First-principles data

Crystal, Space group, Theory, Reflectance at 450 nm [%], Reflectance at 550 nm [%], Reflectance at 633 nm [%], Reflectance at 650 nm [%]
Li2MgPb, Fm-3m, r2SCAN, 74, 74, 58, 57